Q: What does PET-OMat-S (machine-learned potential) give for rhombohedral Li$_2$NbO$_6$Sb [R$\bar{3}$]?
A: The polycrystalline shear modulus in the Voigt-Reuss-Hill approximation is 91.98 GPa, the isotropic Young's modulus in the Voigt–Reuss–Hill (VRH) scheme is 226.4 GPa, the elastic stiffness constant C$_{11}$ is 261.5 GPa, the elastic stiffness constant C$_{12}$ is 54.04 GPa, the elastic stiffness constant C$_{13}$ is 94.64 GPa and the elastic stiffness constant C$_{33}$ is 254.7 GPa.

Task: estimate the PET-OMat-S (machine-learned potential) result for rhombohedral GaIn$_2$N$_5$Sc$_2$ [R3m].
Answer: polycrystalline shear modulus in the Voigt-Reuss-Hill approximation 94.43 GPa, isotropic Young's modulus in the Voigt–Reuss–Hill (VRH) scheme 241.2 GPa, elastic stiffness constant C$_{11}$ 334.8 GPa, elastic stiffness constant C$_{12}$ 123.3 GPa, elastic stiffness constant C$_{13}$ 86.26 GPa and elastic stiffness constant C$_{33}$ 360.2 GPa

Task: estimate the PBEsol result for tetragonal GeSi$_5$ [I$\bar{4}$m2].
Answer: polycrystalline shear modulus in the Voigt-Reuss-Hill approximation 60.29 GPa, isotropic Young's modulus in the Voigt–Reuss–Hill (VRH) scheme 147.7 GPa, elastic stiffness constant C$_{11}$ 177.9 GPa, elastic stiffness constant C$_{12}$ 32.19 GPa and elastic stiffness constant C$_{13}$ 59.08 GPa

Q: What does SevenNet-0 (machine-learned potential) give for NiCo2TiAl2 [P-4m2]?
A: The polycrystalline shear modulus in the Voigt-Reuss-Hill approximation is 37.57 GPa, the isotropic Young's modulus in the Voigt–Reuss–Hill (VRH) scheme is 102.3 GPa, the elastic stiffness constant C$_{11}$ is 163.5 GPa, the elastic stiffness constant C$_{12}$ is 78.48 GPa, the elastic stiffness constant C$_{13}$ is 121.7 GPa and the elastic stiffness constant C$_{33}$ is 150.3 GPa.

Task: estimate the PET-OMat-S (machine-learned potential) result for monoclinic Al$_4$BiSb$_3$ [Cm].
Answer: polycrystalline shear modulus in the Voigt-Reuss-Hill approximation 25.57 GPa, isotropic Young's modulus in the Voigt–Reuss–Hill (VRH) scheme 64.46 GPa, Poisson's ratio (Hill) 0.260, longitudinal wave speed c$_L$ in a polycrystal 4.161 km s⁻¹, transverse elastic wave velocity in the polycrystal 2.368 km s⁻¹ and θ$_D$ from elastic constants 249.3 K

Q: What does Stillinger-Weber (force field) give for monoclinic CdS$_3$Se$_3$Zn$_5$ [Cm]?
A: The polycrystalline shear modulus in the Voigt-Reuss-Hill approximation is 33.87 GPa and the isotropic Young's modulus in the Voigt–Reuss–Hill (VRH) scheme is 88.14 GPa.

Task: estimate the PET-OMat-S (machine-learned potential) result for monoclinic HgS$_2$Se$_2$Zn$_3$ [Cm].
Answer: polycrystalline shear modulus in the Voigt-Reuss-Hill approximation 23.94 GPa, isotropic Young's modulus in the Voigt–Reuss–Hill (VRH) scheme 62.87 GPa, Poisson's ratio (Hill) 0.313, longitudinal wave speed c$_L$ in a polycrystal 4.011 km s⁻¹, transverse elastic wave velocity in the polycrystal 2.092 km s⁻¹ and θ$_D$ from elastic constants 243.4 K

In experiments on HgS (P3221), the C11 is 35 GPa (α, 300 K), the C12 is 7.02 GPa (cinnabar, single crystal), the C13 is 8.66 GPa (α (cinnabar), single crystal, constant electric field) and the C33 is 48.6 GPa (α (cinnabar)).
Task: estimate the PET-MAD-S 1.6+D3(BJ) (machine-learned potential) result for cinnabar (mercury sulfide) [P3$_2$21].
Answer: polycrystalline shear modulus in the Voigt-Reuss-Hill approximation 13.98 GPa, isotropic Young's modulus in the Voigt–Reuss–Hill (VRH) scheme 35.94 GPa, elastic stiffness constant C$_{11}$ 43.26 GPa, elastic stiffness constant C$_{12}$ 14.12 GPa, elastic stiffness constant C$_{13}$ 21.38 GPa and elastic stiffness constant C$_{33}$ 54.84 GPa

Task: estimate the PET-OMat-S (machine-learned potential) result for trigonal magnesium tin nitride (MgSnN$_2$) [P3m1] (at the lattice parameters of MgGeN$_2$).
Answer: polycrystalline shear modulus in the Voigt-Reuss-Hill approximation 50.38 GPa, isotropic Young's modulus in the Voigt–Reuss–Hill (VRH) scheme 140.3 GPa, elastic stiffness constant C$_{11}$ 312.4 GPa, elastic stiffness constant C$_{12}$ 196.0 GPa, elastic stiffness constant C$_{13}$ 157.3 GPa and elastic stiffness constant C$_{33}$ 314.1 GPa

Q: What does PBE give for RbKCa2F6 [Fm-3m]?
A: The polycrystalline shear modulus in the Voigt-Reuss-Hill approximation is 25.85 GPa, the isotropic Young's modulus in the Voigt–Reuss–Hill (VRH) scheme is 65.71 GPa, the elastic stiffness constant C$_{11}$ is 103.0 GPa, the elastic stiffness constant C$_{12}$ is 20.24 GPa and the elastic stiffness constant C$_{44}$ is 18.68 GPa.

Task: estimate the PET-OMat-S (machine-learned potential) result for monoclinic MnS$_2$Sn [C2/m].
Answer: polycrystalline shear modulus in the Voigt-Reuss-Hill approximation 28.47 GPa, isotropic Young's modulus in the Voigt–Reuss–Hill (VRH) scheme 74.28 GPa, Poisson's ratio (Hill) 0.305, longitudinal wave speed c$_L$ in a polycrystal 4.633 km s⁻¹, transverse elastic wave velocity in the polycrystal 2.456 km s⁻¹ and θ$_D$ from elastic constants 296.6 K

Task: estimate the PBEsol result for tetragonal AlInN$_4$Sc$_2$ [I4/mmm].
Answer: polycrystalline shear modulus in the Voigt-Reuss-Hill approximation 143.4 GPa, isotropic Young's modulus in the Voigt–Reuss–Hill (VRH) scheme 350.3 GPa, elastic stiffness constant C$_{11}$ 364.9 GPa, elastic stiffness constant C$_{12}$ 125.8 GPa and elastic stiffness constant C$_{13}$ 133.6 GPa

Task: estimate the rigid-ion Morse (force field) result for MgZnO2 [P3m1].
Answer: polycrystalline shear modulus in the Voigt-Reuss-Hill approximation 34.36 GPa, isotropic Young's modulus in the Voigt–Reuss–Hill (VRH) scheme 94.92 GPa and total-energy difference E − E_I$\bar{4}$2d -20.36 meV atom⁻¹

Q: What does PET-OMat-S (machine-learned potential) give for trigonal B$_2$NP [P3m1]?
A: The polycrystalline shear modulus in the Voigt-Reuss-Hill approximation is 166.0 GPa, the isotropic Young's modulus in the Voigt–Reuss–Hill (VRH) scheme is 395.9 GPa, the elastic stiffness constant C$_{11}$ is 392.6 GPa, the elastic stiffness constant C$_{12}$ is 109.1 GPa, the elastic stiffness constant C$_{13}$ is 83.63 GPa and the elastic stiffness constant C$_{33}$ is 621.5 GPa.

Task: estimate the r²SCAN result for B1 indium nitride.
Answer: polycrystalline shear modulus in the Voigt-Reuss-Hill approximation 106.6 GPa, isotropic Young's modulus in the Voigt–Reuss–Hill (VRH) scheme 268.4 GPa, elastic stiffness constant C$_{11}$ 289.6 GPa, elastic stiffness constant C$_{12}$ 134.0 GPa and elastic stiffness constant C$_{44}$ 131.6 GPa

Experiment gives LiYF4 (I41/a) a shear modulus of 32 GPa. Experiment gives LiYF4 (tetragonal, I41/a) a Young's modulus of 75 GPa (single crystal, 300 K).
Task: estimate the PBE result for LiYF4 [R-3m].
Answer: polycrystalline shear modulus in the Voigt-Reuss-Hill approximation 21.39 GPa, isotropic Young's modulus in the Voigt–Reuss–Hill (VRH) scheme 56.20 GPa, elastic stiffness constant C$_{11}$ 124.5 GPa, elastic stiffness constant C$_{12}$ 47.62 GPa and elastic stiffness constant C$_{13}$ 26.31 GPa